Simulation summary

We ran r2SCAN+rVV10 on La-Nb co-doped m-ZrO$_{2}$ (P21/c), 6.25 cat% La and 6.25 cat% Nb (in-plane cell vectors of the polar phase's (001) plane scaled by 0% biaxial strain, own orientation of lowest energy, one special quasi-random Zr$_{28}$La$_{2}$Nb$_{2}$O$_{64}$ cell) and found that its mean bond length around La is 2.356 Å.